Mn2FePtNi2 (P4mm); PBEsol; lattice parameter a: 2.714 Å; length of lattice vector c: 10.04 Å; crystallographic density Dx: 10.74 g/cm^3; average nearest-neighbour interatomic distance: 2.512 Å
TaRuCu3Pt (Cm), Cm atomic arrangement with 42% mixed pairs; PBEsol; electronic DOS in a window of about ±0.4 eV centered on the Fermi energy: 0.709 states/eV per atom; ΔE relative to the R3m configuration: 0.781 meV per atom
Ba3ZnP2O (P4/mmm); MACE-MPA-0 (machine-learned potential); polycrystalline shear modulus in the Voigt-Reuss-Hill approximation: 13.25 GPa; Young's modulus (Voigt–Reuss–Hill average): 35.06 GPa; stiffness matrix element C11: 51.76 GPa; stiffness matrix element C12: 19.45 GPa; stiffness matrix element C13: 11.62 GPa; stiffness matrix element C33: 123.5 GPa
MgZrTe2 (P63/mmc), at 0.5 GPa; HSE06 (remark: doubtful); conduction-band effective mass: 0.14 mₑ
Nb2Cr3 (I4/mmm); RPA@r2SCAN; E_f: 0.1 eV/atom
Pt5NiZn4 (P4/mmm); TASK; net magnetization: 0.1 Bohr magnetons per atom
InAl4N2As3 (R3m); vdW-DF3-opt2; electronic DOS in a window of about ±0.2 eV centered on the Fermi energy: 0.089 states/eV per atom
KO (Cmce), -1.5% uniaxial strain along [100]; r2SCAN (remark: doubtful); direction-averaged hole mass mh (harmonic mean): 5.157 mₑ
IBrCl2 (P-1); LDA; conduction-band effective mass: 0.54 mₑ
Ca3CdO4 (Pmmm); r2SCAN+rVV10; computed energy band gap: 2.7 eV
CSe2 (P4_2/mnm), under 3 GPa pressure; LDA; volume per atom: 22 Å3/atom
PbTaNbV2O11 (R3m), -1% isotropic strain within the (0001) plane; PBEsol; computed energy band gap: 2.4 eV
Ta4Ru2NiAl9 (P4mm), -1.5% isotropic strain within the (001) plane; SevenNet-l3i5 (machine-learned potential); volume per atom: 15 Å3/atom
FeCo3Pt (P2_1/m); HSE06; electronic DOS in a window of about ±0.2 eV centered on the Fermi energy: 0.298 states/eV per atom; spin polarization P close to the Fermi level: -39.83 %; largest local magnetic moment (spin contribution): 3.386 Bohr magnetons
Hf5Ta (P-62m); r2SCAN; electronic DOS in a window of about ±0.2 eV centered on the Fermi energy: 1.058 states/eV per atom
YAgTe2 (C2/m); PBEsol; direction-averaged hole mass mh (harmonic mean): 0.247 mₑ; polycrystalline shear modulus in the Voigt-Reuss-Hill approximation: 17.44 GPa; Young's modulus (Voigt–Reuss–Hill average): 45.45 GPa; isotropic Poisson ratio (VRH): 0.303; isotropic aggregate VP: 3.094 km s⁻¹